DFT results

* zircon-type YVO₄, (100) biaxial strain, ε = -1%: SCAN+rVV10 electron effective mass 1.14 m_e
* scandium bismuth oxide (ScBiO₄) (Cmmm): HSE06 hybrid DFT formation energy -2.03 eV/atom
* Cu₅PO₄Te (P4/nmm): r2SCAN+D4 volume 12.9 Å³/atom
* Mg₂ZrAu₂Ga₂ intermetallic (R3̄m): PET-MAD-S 1.6 (machine-learned potential) bulk modulus 97 GPa
* Al3SbAs2 (P-3m1): r2SCAN meta-GGA elastic constant C33 140.8 GPa, elastic constant C44 44.64 GPa, Poisson's ratio (Hill average) 0.268, longitudinal speed of sound in a polycrystal 5.296 km/s, transverse speed of sound in a polycrystal 2.982 km/s, elastic Debye temperature 364.3 K
* barium manganese oxide (BaMn₃O₄) (Cmmm), lattice parameters set to BaCu₃O₄ values: GGA-PBEsol mean distance to the nearest neighbour 2.026 Å, mean distance from the Mn site to its 4 nearest neighbours 1.925 Å
* Fe₃Pt₂PdNi₆ intermetallic (Pmm2): N12 density of states within about 0.4 eV of the Fermi level 1.023 states/eV per atom, spin polarisation near the Fermi level -62.57 %, largest spin moment on one atom 2.908 μB
* SnGeSi10 (P3m1): SevenNet-0 (machine-learned potential) elastic constant C44 33.66 GPa, Poisson's ratio (Hill average) 0.294, Vickers hardness (empirical estimate) 5.512 GPa, longitudinal speed of sound in a polycrystal 6.423 km/s, transverse speed of sound in a polycrystal 3.472 km/s, elastic Debye temperature 414.4 K
* C₄H₉PO₄S (Pc): rVV10 (remark: doubtful) electron effective mass 3.21 m_e
* LiTaTe2 (P63/mmc): HSE06 hybrid DFT formation energy -0.68 eV/atom
* Sc3InAlN5 (R3m), +0.75% biaxial strain in the (10-10) plane: GGA-PBEsol hole mass (harmonic mean over directions) 0.624 m_e, energy relative to the unstrained cell 1.557 meV/atom, mean in-plane stress, positive in tension 3.224 GPa
* barium zirconium lead oxide (Ba₂ZrPbO₆) (P4/mmm): GGA-PBEsol (remark: doubtful) hole mass (harmonic mean over directions) 1.023 m_e